With ωB97M-V//ωB97X-D3(BJ), we obtain for the gas-phase dissociation BMe2(OSiMe3)⁺ → BMe2⁺ + OSiMe3 (remark: not checked against measurements) a ΔE_diss(0 K) of 3.29 eV. With r²SCAN, we obtain for Ti–vacancy pair on the Al sublattice in titanium trialuminide (I4/mmm) (D0₂₂ phase) (remark: not checked against measurements; its lowest form is Ti vacancy plus 2 × Ti on Al's site; uses lower magnetic states in which it wasn't relaxed) a ΔVm for basal-plane hops of 4.6 Å³, a Vineyard attempt frequency in the basal plane of 9.4 THz and an absolute value of the imaginary vibrational frequency at the transition state for diffusion within the basal plane of 4.7 THz. With r²SCAN, we obtain for the C–C complex (C_O–C_O) in baddeleyite (zirconia) (charge -2, on the O site with 4 Zr at 2.15 to 2.27 Å and the O site with 3 Zr at 2.05 to 2.16 Å, atom: C with 1 C at 1.52 Å and 4 Zr at 2.13 to 2.29 Å, part of the defect) a ground-state q_Bader(C) of -1.39 e. With rev-vdW-DF2//r²SCAN+rVV10, we obtain for the etch step (*Si)2(*SiH)SiF + HF(g) + H2O(g) → (*Si)2SiF2 + *SiH2 + H2O(g) (HF breaking the Si-Si dimer bond, with H2O as the proton's relay; doped with As; As in place of a subsurface Si, two bonds from the site) on silicon (100) surface in the 2×1 reconstruction with one hydrogen atom at each end of every dimer (1.18 nm² supercell) (remark: r2SCAN+rVV10 missed its lab check on barriers; a higher saddle may lie on the way; a state is metallic, and so sensitive to the k-mesh; for very heavy doping, and the dopant's effect is uncertain by about 0.1 eV; the saddle covers only part of the step) an activation barrier relative to the adsorbed reactants of 1.07 eV, a transition-state energy relative to the separated reactants of 0.30 eV and a transition-state energy relative to the adsorbed products of 1.79 eV. Calculations on polar orthorhombic HfO2 (space group Pca2_1) with 6.25% of the cations replaced by Nb and 3.12% of the anions replaced by N (no applied stress, one SQS realization with cell contents Hf30Nb2O62N2) with HSE (remark: not checked against measurements) yield a calculated energy band gap (counting any defect levels) of 4.7 eV. Calculations on methanesulfonic acid adsorbed on amorphous SiO2 with 4.1 OH per 100 Å² of surface (1.45 nm² surface unit cell) with ωB97M-V//r²SCAN+rVV10 (remark: not checked against measurements; one patch of a glass that a learned potential made; the slab has a lower form) yield an energy change on adsorption of the intact molecule (negative if bound) of -1.25 eV. Calculations on the reaction Zn(Me-amd)(C2H5)* → Zn(C2H5)* + Me-amd* on Ru(0001) (Me-amd: N,N'-dimethylacetamidinate) with harmonic transition-state theory on RPBE//rev-vdW-DF2 (remark: no saddle, as the path falls straight to the products; a reactant or product has no intact minimum) yield a log10 of the reverse rate coefficient in s⁻¹ per surface site at 300 °C, for unit coverages of the reacting species of 6.0. Calculations on Au 3-mer on monolayer hexagonal BN (lowest-energy structure found, unreacted with the surface) with GGA-PBEsol (remark: the same calculation in r2SCAN+rVV10 missed its lab check) yield a binding energy per atom relative to isolated adatoms (positive = bound) of 1.34 eV, a dissociation energy for loss of one atom as an isolated adatom of 1.21 eV, an E/atom above the bulk metal of 1.98 eV and a mean adsorption energy per atom relative to free atoms (positive = exothermic) of 1.75 eV. With PBE0-D3(BJ)//ωB97X-D3(BJ), we obtain for dissociative electron ionisation of an isolated SiCl3Br molecule giving neutral SiCl3, Br⁺ and 2 outgoing electrons (remark: not checked against measurements) a thermodynamic threshold (T = 0 K) of 15.58 eV. With PBEsol on HSE06 geometries, we obtain for N on Al's site in wurtzite AlN (P63mc) (charge +3, spin 1/2, about Cs symmetry, nucleus: Al with 4 N at 1.88 to 1.91 Å, 4.77 Å from the atom with the most spin, mean of 2 alike) (remark: the isotropic part lacks core polarization) an isotropic component of the aluminum-27 hyperfine interaction of 2.12 MHz and a ²⁷Al anisotropic hyperfine constant b (A∥ = a + 2b) of 0.23 MHz. With HSE, we obtain for the vacancy–Sn complex (V_In–Sn_In) in IGZO (P2/m) (Ga and Zn ordered in rows, charge -1, spin 1/2, on the In site with 6 O at a mean 2.19 Å and the In site with 6 O at a mean 2.19 Å, about C1 symmetry, nucleus: In with 6 O at 2.14 to 2.22 Å, 5.07 Å from the atom with the most spin) (remark: the sign means little, as η is near 1) a CQ(¹¹⁵In) of 157 MHz and an EFG asymmetry (Vxx − Vyy)/Vzz of 0.93. With scalar-relativistic r²SCAN, we obtain for an isolated pair of neutral O and P atoms (lowest electronic state found, the interaction energy over the bare nuclei's repulsion) (remark: not checked against measurements) a screening function at an interatomic distance of 0.1 Å of 0.523, a screening function at an interatomic distance of 0.125 Å of 0.460, a screening function at an interatomic distance of 0.15 Å of 0.408, a screening function at an interatomic distance of 0.2 Å of 0.328, a screening function at an interatomic distance of 0.25 Å of 0.263 and a screening function at an interatomic distance of 0.3 Å of 0.209. Calculations on the reaction [C6H6N]* + Mo(C6H6)2 → [C6H6N]Mo(C6H6)* + C6H6 at a full inhibitor layer of aniline (bound by aniline → C6H6N* + ½ H2; 4.5 per nm²), less one molecule per cell, on bare TiN(100) surface (1.78 nm² supercell, gas pressure 10 Pa) with transition-state theory on rev-vdW-DF2//r²SCAN+rVV10 (remark: not checked against measurements; a structure isn't fully relaxed; an unconfirmed saddle; other bonds change too; with estimated vibrations) yield a log10 of the net rate per site in s⁻¹ at 150 °C, for this reaction in the absence of competing ones of -15.8, a log10 of the net rate per site in s⁻¹ at 250 °C, for this reaction in the absence of competing ones of -12.7 and a log10 of the net rate per site in s⁻¹ at 350 °C, for this reaction in the absence of competing ones of -10.6. With r²SCAN+rVV10, we obtain for the reaction Ga* + F* + Hacac(g) → Ga(acac)* + HF(g) at a top Ga atom (originally bonded to 5 F) on amorphous form of GaF3 (surface unit cell of 1.39 nm²) (remark: not checked against measurements; one site of one small amorphous model) a reaction energy of the ligand's uptake of -0.98 eV. With r²SCAN+rVV10, we obtain for a substrate-free alpha-Al2O3 film (R-3c corundum) with (0001) orientation and 8 layers of cations (ε∥ = -2% (biaxial), both faces clean, (hkl) in the 4.8 × 4.8 × 13.0 Å setting) (remark: not checked against measurements) a γ_surf (mean of both faces, relative to the equally strained crystal) of 2.4 J m-2, an energy relative to the bulk α (corundum, R-3c) phase without strain of 388.8 meV per cation, an energy of the equally strained crystal that it was cut from relative to the bulk α (corundum, R-3c) phase without strain of 33.7 meV per cation and an absolute vacuum-level difference between the two surfaces of 0.00 eV. Calculations on the reaction GeCl2(g) → GeCl2* (addition to dangling bonds; the Ge atom bridges the two sites) at neighbouring atoms of two dimers in one row (bare Ge and bare Ge) on clean Ge(001)-2×1 (2.56 nm² cell) with r²SCAN+rVV10 (remark: not checked against measurements; one of the step's bonds has already formed) yield an adsorption energy of the reactant before it reacts (negative values mean binding) of -0.98 eV. Calculations on cobalt-doped ZrO2 in the polar Pca2_1 phase, Co on 9.38% of cation sites with compensating V_O on 4.69% of O sites (no applied stress, one SQS realization with cell contents Zr29Co3O61) with r²SCAN+rVV10 yield an effective coordination number of Co of 5.2, a mean bond length around Co of 2.075 Å, an effective coordination number of Zr of 6.5, a mean bond length around Zr of 2.133 Å, an effective coordination number of O of 3.4 and a mean bond length around O of 2.130 Å. Calculations on the reaction SiH2CH3* → CH3* + SiH2* on Ni-terminated δ-Ni2Si(100) (axes b < a < c) with RPBE//rev-vdW-DF2 yield an ETS − EIS, with the adsorbed reactant as initial state of 1.11 eV. With r²SCAN+rVV10, we obtain for a surface Mo atom (bonded to 10 Mo, and to N of the adsorbate; 0.1 Å above the adsorbate-free surface's top heavy atom; one of 4 alike) beside the adsorbed product of the step N2H4 → NH2* + NH2* (N2H4 dissociates at its N-N bond) on Mo(110) (clean surface) (surface coverage 0.89 nm⁻²) (remark: the product may have lower forms) a minimum Mo–Mo bond length of 2.63 Å, a d_max(Mo–Mo) of 3.21 Å and a surface–adsorbate Mo–N bond length of 2.18 Å. Calculations on a Ga atom (bonded to 5 O; 3.52 Å from the defect) at interstitial H (charge -1; as H on metal; nearest metals Ga at 1.8 Å, In at 1.9 Å, In at 2.7 Å, Ga at 2.9 Å and Ga at 3.4 Å) in amorphous In-Ga oxide (In:Ga = 1:2) with LAK on r²SCAN geometries (remark: such values missed their lab check; a learned potential made the glass; usually not the lowest form at this charge) yield a ⁷¹Ga quadrupolar coupling constant C_Q of 23.9 MHz. Calculations on the reaction Mo(MeCp)(CO)2(NO) → O* + C8H7MoNO2* (Mo(MeCp)(CO)2(NO) = dicarbonyl(methylcyclopentadienyl)(nitrosyl)molybdenum) on bare Co(0001) (0.84 nm² cell) with rev-vdW-DF2//r²SCAN+rVV10 (remark: not checked against measurements; other bonds change too) yield a ΔE, separated reactants → adsorbed products, annealed surface of -5.20 eV. Calculations on thermal ALD of CoAl on Al/Co-terminated CoAl(110) from Co(CO)3(NO), then Al(CH3)2Cl, then H2 (doses: 10 Pa for 2 s then 100 Pa for 10 s then 100 Pa for 10 s, with 5 s purges) with a mean-field microkinetic model on optB88-vdW//rev-vdW-DF2 (worse than guessing on published processes) (remark: this model missed its lab check; growth from the precursor alone may be false; the model has no sink for the precursor's carbon, so any that stays limits growth; no sign that the precursor is stable; saturation is unsure, as dense layers rebuild the surface) yield an upper bound of the ALD temperature window, 50–400 °C scan of 400 °C. Calculations on an O atom (neighbours Ga at 1.80 Å (which has 4 O), Zn at 1.88 Å (4 O), In at 2.17 Å (6 O)) in a-InGaZnO (In:Ga:Zn = 2:1:1) (no defects, quench #3, broadening = 1 eV, energy calibrated to expt. ZnO peak) with r²SCAN with a full core hole (remark: not checked against measurements; a learned potential made the glass) yield an O K-edge absorption cross section at the 1st of 3 peaks of 0.83 Mb, a σ_peak (O K-edge, 2nd of 3 peaks) of 0.89 Mb and an O K-edge absorption cross section at the 3rd of 3 peaks of 0.85 Mb. Calculations on As substituting for O (As_O) in beta-gallium oxide (C2/m) (charge +2, spin 1/2, on the O site with 3 Ga at a mean 1.91 Å, about C1 symmetry, nucleus: Ga with 5 O at 1.91 to 2.07 Å and 1 As at 2.48 Å, 2.48 Å from the atom with the most spin) with DD-PBE0 on HSE06 geometries (remark: this charge is never the stable one) yield a CQ(⁶⁹Ga) of -10.9 MHz and a site spin magnetisation (Voronoi-cell integration) of 0.065 electrons.